Fe₃Rh in Fm3̄m by r²SCAN -> magnetic moment at the Rh site 1.00 Bohr magnetons
LaGaO₃ (lanthanum gallate) in P4/mbm by r²SCAN -> electron band mass 0.63 m₀
Y(SeH)Se in Pmn2₁ by r2SCAN + spin-orbit coupling -> valence-band spin splitting 0.00 meV, SOC-induced conduction-band spin splitting 1 meV
YMn₂Si₂C in P4/mmm by r²SCAN -> silicon electric field gradient (V_zz) 1.29 ×10²¹ V/m², η of the EFG at Si 0.21, carbon electric field gradient (V_zz) 1.64 ×10²¹ V/m², η of the EFG at C 0.07